crystal  system  method  remark  electrostatic potential step with 3×10¹³ holes per cm² [mV]  electrostatic potential step with 1×10¹³ holes per cm² [mV]  electrostatic potential step with 0.3×10¹³ holes per cm² [mV]  electrostatic potential step with no carriers [mV]  electrostatic potential step with 0.3×10¹³ electrons per cm² [mV]  electrostatic potential step with 1×10¹³ electrons per cm² [mV]
a 4-layer stack of H-MoTe2 in AbA BcB CaC AbA stacking  sites lettered from the bottom, anions in capitals, doped by two symmetric gates, carriers at 300 K, atoms held fixed, steps are vacuum above minus below, each extrapolated to the plane midway between the outermost atoms  rev-vdW-DF2 with spin-orbit coupling  the same calculation in r2SCAN+rVV10 missed its lab check  -24.1  -70.7  -135.6  -178.5  -158.9  -119.6
multilayer MoSe2 (N = 4 layers) in AbA/BcB/CaC/AbA registry  sites lettered from the bottom, anions in capitals, doped by two symmetric gates, carriers at 300 K, atoms held fixed, steps are vacuum above minus below, each extrapolated to the plane midway between the outermost atoms  rev-vdW-DF2  the same calculation in r2SCAN+rVV10 missed its lab check  -57.7  -110.8  -146.3  -164.9  -145.7  -108.0
4-layer stack of InSe in AbbA BccB CaaC AbbA stacking  sites lettered from the bottom, anions in capitals, doped by two symmetric gates, carriers at 300 K, atoms held fixed, steps are vacuum above minus below, each extrapolated to the plane midway between the outermost atoms  LDA  the same calculation in r2SCAN+rVV10 missed its lab check  -29.1  -33.1  -35.1  -36.0  -39.3  -43.8
few-layer WSe2 (N = 3) with an AbA-BcB-CaC stacking pattern  sites lettered from the bottom, anions in capitals, doped by two symmetric gates, carriers at 300 K, atoms held fixed, steps are vacuum above minus below, each extrapolated to the plane midway between the outermost atoms  rev-vdW-DF2  the same calculation in r2SCAN+rVV10 missed its lab check  -39.9  -84.3  -99.9  -106.7  -96.6  -75.8